crystal & symmetry & system & functional & remark & result & observed \\
\hline
Ag2CdSiSSe3 & Cm & +2% biaxial strain in the (001) plane & HSE12 & - & calculated lowest direct band-gap energy E$_{dir}$ 1.825 eV; total energy per atom referenced to zero strain 3.525 meV atom⁻¹; half-trace of the in-plane stress tensor (compression negative) 1.117 GPa & - \\
silver titanium selenide (Ag$_{4}$TiSe$_{4}$) & I$\bar{4}$2m & - & HSE & - & calculated lowest direct band-gap energy E$_{dir}$ 2.403 eV & - \\
Hf$_{2}$TeSe$_{4}$S$_{2}$ & C2 & - & HSE & - & calculated lowest direct band-gap energy E$_{dir}$ 2.300 eV; hole effective mass m$_{h}$* harmonically averaged over directions 0.483 m₀ & - \\
TlScLi$_{2}$S$_{2}$Se$_{2}$ & P1 & ε_[010] = -0.75%, uniaxial & r²SCAN & - & calculated lowest direct band-gap energy E$_{dir}$ 2.159 eV & - \\
rocksalt calcia & - & (110) biaxial strain, ε = +1% & HSE & - & calculated lowest direct band-gap energy E$_{dir}$ 5.649 eV & unstrained CaO (NaCl type, Fm-3m): smallest direct gap = 6.88 eV (single crystal, 2 K, direct gap at X point) \\
cesium rubidium potassium sulfide (CsRb$_{2}$KS$_{2}$) & P$\bar{4}$m2 & ε_[100] = +2.4%, uniaxial & HSE & - & calculated lowest direct band-gap energy E$_{dir}$ 2.901 eV & - \\
InCuSiS$_{4}$ & I$\bar{4}$ & +1% biaxial strain in (001), no Poisson relaxation & TASK & - & calculated lowest direct band-gap energy E$_{dir}$ 2.304 eV & - \\
gallium aluminum nitride (GaAlN$_{2}$) & P$\bar{4}$m2 & - & HSE & - & calculated lowest direct band-gap energy E$_{dir}$ 4.082 eV & - \\
Sn$_{2}$O$_{3}$ (tin sesquioxide) & R$\bar{3}$ & - & MVS & - & calculated lowest direct band-gap energy E$_{dir}$ 2.821 eV & - \\
ZrS$_{2}$ (zirconium(IV) sulfide) & Pbca & - & revM06 & - & calculated lowest direct band-gap energy E$_{dir}$ 3.428 eV & - \\
sodium indium sulfide (NaInS$_{2}$) & C2 & - & HSE & - & calculated lowest direct band-gap energy E$_{dir}$ 2.732 eV & - \\
Mg3BN3 & P4/mmm & -0.8% biaxial strain in the (001) plane & AM05 & - & calculated lowest direct band-gap energy E$_{dir}$ 0.621 eV & - \\
titanium tungsten oxide (TiW$_{2}$O$_{8}$) & P$\bar{3}$m1 & lattice parameters set to HfW$_{2}$O$_{8}$ values & HISS & - & calculated lowest direct band-gap energy E$_{dir}$ 4.682 eV & - \\
GaAl3AsSb3 & P3m1 & - & HSE & - & calculated lowest direct band-gap energy E$_{dir}$ 0.272 eV & - \\
PbLaSbO$_{6}$ & P312 & (11$\bar{2}$0) biaxial strain, ε = +2% & DD-RSH-CAM & - & calculated lowest direct band-gap energy E$_{dir}$ 5.001 eV & - \\
SnGe5 & P3m1 & at 6 GPa & HSE & doubtful & calculated lowest direct band-gap energy E$_{dir}$ 0.307 eV & - \\